Simulation summary

[rev-vdW-DF2] β-NaFeO2-type ZnGeN2: formation enthalpy = -0.29 eV atom⁻¹
[HSE06] tetragonal Fe2B (space group I4/mcm): magnetic moment = 1.81 Bohr magnetons per atom [measured: saturation moment per atom = 1.27 μB (CuAl2 type)]
[HSEsol] EuVO4 (space group I41/amd): spin contribution to the Eu magnetic moment = 5.89 μB
[revPBE] AlTa4C3 (space group P63/mmc) (remark: the same as without the splitting, since it is a metal in revPBE): frequency of the highest optical mode at Γ with LO–TO splitting = 696 1/cm